DFT results

| Compound | Space group | Theory | Volume per atom [A^3/atom] |
|---|---|---|---|
| NbNiSn | F-43m, No. 216 | MACE-MPA-0 (machine-learned potential) | 17.9 |